First-principles data

[r2SCAN on r2SCAN+rVV10 geometries] bare Co(0001), surface Co atom (bonded to 9 Co, and to F of the adsorbate; 0.1 Å above the adsorbate-free surface's top heavy atom; one of 3 alike) beside reacted CF2 (split into CF (on Co) and F (on Co)), coverage 1.19 per nm² (remark: other products may be lower): Bader atomic charge q(Co) in the electronic ground state = 0.20 e, net Bader charge of the core-ionized cobalt atom, core-hole charge included = 0.06 e, ground-state spin moment on the cobalt atom = 1.96 Bohr magnetons, site-resolved Co spin moment after core-hole creation = 0.60 Bohr magnetons